{"compound": "bare m-HfO2(-111) surface", "system": "one impact of a neutral 50 eV Ar atom, polar angle 55° from the surface normal, flight line 1.49 Å from O 0.6 Å down from the top and 0.70 Å from Hf 0.9 Å down from the top, slab temperature 0 K, depth = distance below the highest host atom, negative if above", "method": "r2SCAN molecular dynamics", "remark": "one trajectory, not a mean", "slab KE at t = 25.9 fs [eV]": 0.01, "slab KE at t = 30.1 fs [eV]": 0.03, "slab KE at t = 43.5 fs [eV]": 3.49, "slab KE at t = 48.8 fs [eV]": 4.72, "slab KE at t = 55.7 fs [eV]": 15.72, "slab KE at t = 84.2 fs [eV]": 14.83}